Computed values

crystal  symmetry  system  theory  remark  solute-vacancy binding energy (positive if they attract) [eV]
dinickel silicide (Ni2Si)  No. 62  vacancy-mediated Ti diffusion, replacing nickel, paired with a nickel vacancy, b the shortest and c the longest axis  RPBE on r2SCAN geometries  not checked against measurements  0.22
Ni2Al3  No. 164  vacancy-mediated Zr diffusion, occupying the Al lattice site, associated with a missing Al atom  RPBE on r2SCAN geometries  not checked against measurements; the host rearranges differently round the pair and the lone vacancy; in the lowest pair an atom of Ni has filled the Al vacancy and left its own site empty  0.79
ruthenium aluminide (RuAl)  No. 221  vacancy-mediated K diffusion, occupying the Al lattice site, associated with a missing Al atom  r2SCAN meta-GGA  not checked against measurements; a structure wasn't relaxed in its final electronic state; the vacancy wasn't relaxed in its final electronic state; in the lowest pair an atom of Ru has filled the Al vacancy and left its own site empty  1.73
iridium oxide (IrO2)  No. 136  vacancy-mediated Pt diffusion, occupying the Ir lattice site, associated with a missing Ir atom  PBEsol on r2SCAN geometries  not checked against measurements; a structure wasn't relaxed in its final electronic state  0.08
rhodium aluminide (RhAl)  No. 221  vacancy-mediated Sn diffusion, Sn substituting for Rh together with an Rh vacancy as the initial state, whose lowest-energy solute-vacancy complex places Sn on an Al site  r2SCAN meta-GGA  not checked against measurements; may not be converged with the cell's size; the host rearranges differently round the pair and the lone vacancy  0.63
niobium carbide (NbC)  No. 225  vacancy-mediated Rh diffusion, occupying the C lattice site, associated with a missing C atom  r2SCAN meta-GGA  not checked against measurements  -0.01
titanium carbide (TiC)  No. 225  vacancy-mediated Ir diffusion, occupying the C lattice site, associated with a missing C atom  PBEsol on r2SCAN geometries  not checked against measurements  0.53
tungsten carbide (WC)  No. 187  vacancy-mediated Pd diffusion, occupying the W lattice site, associated with a missing W atom  RPBE on r2SCAN geometries  not checked against measurements  0.87
vanadium nitride (VN)  No. 187  vacancy-mediated Os diffusion, occupying the V lattice site, associated with a missing V atom  r2SCAN meta-GGA  not checked against measurements  0.71
TiAlN2  No. 141  vacancy-mediated Cd diffusion, atomically ordered alloy, impurity substituting for nitrogen and paired with a vacant nitrogen site  r2SCAN meta-GGA  not checked against measurements  1.54
titanium nitride (TiN)  No. 225  vacancy-mediated La diffusion, occupying the Ti lattice site, associated with a missing Ti atom  r2SCAN meta-GGA  not checked against measurements  0.26
diniobium nitride (Nb2N)  No. 162  vacancy-mediated Zn diffusion, occupying the Nb lattice site, associated with a missing Nb atom  optB86b-vdW on r2SCAN geometries  not checked against measurements  0.17
ditungsten carbide (W2C)  No. 162  vacancy-mediated Cd diffusion, occupying the W lattice site, associated with a missing W atom  r2SCAN meta-GGA  not checked against measurements  0.47
hafnium nitride (HfN)  No. 225  vacancy-mediated Mg diffusion, occupying the Hf lattice site, associated with a missing Hf atom  PBEsol on r2SCAN geometries  not checked against measurements  0.02
rhodium silicide (RhSi)  No. 62  vacancy-mediated Y diffusion, replacing rhodium, paired with a rhodium vacancy, b the shortest and c the longest axis  r2SCAN meta-GGA  not checked against measurements; may not be converged with the cell's size; the host rearranges differently round the pair and the lone vacancy  1.61
titanium silicon carbide (Ti3SiC2)  No. 194  vacancy-mediated Ag diffusion, occupying the Si lattice site, associated with a missing Si atom  PBEsol on r2SCAN geometries  not checked against measurements  0.00
niobium nitride (NbN)  No. 187  vacancy-mediated Zn diffusion, occupying the Nb lattice site, associated with a missing Nb atom  PBEsol on r2SCAN geometries  not checked against measurements  0.52
ScAl  No. 221  vacancy-mediated Ca diffusion, Ca substituting for Al together with an Al vacancy as the initial state, whose lowest-energy solute-vacancy complex places Ca on an Sc site  PBEsol on r2SCAN geometries  not checked against measurements; the host rearranges differently round the pair and the lone vacancy  0.33
titanium trialuminide (TiAl3)  No. 139  vacancy-mediated Ru diffusion, Ru substituting for Al together with an Al vacancy as the initial state, whose lowest-energy solute-vacancy complex places Ru on an Ti site  RPBE on r2SCAN geometries  not checked against measurements; the host rearranges differently round the pair and the lone vacancy  0.77
titanium disilicide (TiSi2)  No. 70  vacancy-mediated Rh diffusion, Rh substituting for Si with an Si vacancy as the initial state, lowest-energy solute-vacancy complex placing Rh on an Ti site, a < b < c setting  r2SCAN meta-GGA  not checked against measurements; the host rearranges differently round the pair and the lone vacancy  1.30
tantalum nitride (TaN)  No. 187  vacancy-mediated Sb diffusion, occupying the N lattice site, associated with a missing N atom  optB86b-vdW on r2SCAN geometries  not checked against measurements; a structure wasn't relaxed in its final electronic state  0.45
TiTaN2  No. 141  vacancy-mediated Sn diffusion, atomically ordered alloy, impurity substituting for nitrogen and paired with a vacant nitrogen site  r2SCAN meta-GGA  not checked against measurements  0.48
Nb4N3  No. 139  vacancy-mediated Hf diffusion, occupying the Nb lattice site, associated with a missing Nb atom  PBEsol on r2SCAN geometries  not checked against measurements  0.09
niobium disilicide (NbSi2)  No. 180  vacancy-mediated Sc diffusion, occupying the Nb lattice site, associated with a missing Nb atom  PBEsol on r2SCAN geometries  not checked against measurements  0.13
Ru2Al3  No. 139  vacancy-mediated K diffusion, occupying the Ru lattice site, associated with a missing Ru atom  PBEsol on r2SCAN geometries  not checked against measurements; may not be converged with the cell's size  1.95
Ti2AlC  No. 194  vacancy-mediated Nb diffusion, occupying the Al lattice site, associated with a missing Al atom  RPBE on r2SCAN geometries  not checked against measurements  0.07
hafnium diboride (HfB2)  No. 191  vacancy-mediated Ti diffusion, occupying the Hf lattice site, associated with a missing Hf atom  RPBE on r2SCAN geometries  not checked against measurements; may not be converged with the cell's size  0.00
nickel disilicide (NiSi2)  No. 225  vacancy-mediated Rh diffusion, occupying the Ni lattice site, associated with a missing Ni atom  PBEsol on r2SCAN geometries  not checked against measurements  0.01
Ta2AlC  No. 194  vacancy-mediated Zr diffusion, Zr substituting for Al together with an Al vacancy as the initial state, whose lowest-energy solute-vacancy complex places Zr on an Ta site  optB86b-vdW on r2SCAN geometries  not checked against measurements; the host rearranges differently round the pair and the lone vacancy  0.19
molybdenum phosphide (MoP)  No. 187  vacancy-mediated Mn diffusion, occupying the Mo lattice site, associated with a missing Mo atom  r2SCAN meta-GGA  not checked against measurements  0.08
zirconium diboride (ZrB2)  No. 191  vacancy-mediated Y diffusion, occupying the Zr lattice site, associated with a missing Zr atom  RPBE on r2SCAN geometries  not checked against measurements; may not be converged with the cell's size  -0.15
ruthenium monosilicide (RuSi)  No. 221  vacancy-mediated Zn diffusion, occupying the Si lattice site, associated with a missing Si atom  PBEsol on r2SCAN geometries  not checked against measurements; may not be converged with the cell's size  -0.24